Formula; Space group; Case; Method; Remark; Result
NaAlH4 (sodium aluminum hydride); I4_1/a, #88; (101) surface, slab thickness = 4.5 Å; PET-OMAD-S (machine-learned potential); -; E_surf 0.21 J/m^2
Rb2VCl4Br2; I4/mmm, #139; -; PBEsol+DMFT; -; calculated band gap 0.00 eV
Ge2As2Te5; P-3m1, #164; -; LDA; -; "calculated widest gap in the density of states around EF 0.258 eV; calculated HOMO-LUMO energy gap ΔEHL 0.258 eV"
HfTiNiSi3 (hafnium titanium nickel silicide); Amm2, #38; (010) surface, slab thickness = 7.4 Å; mBEEF; doubtful: it includes the strain energy of another functional's geometry; E_surf 1.61 J/m^2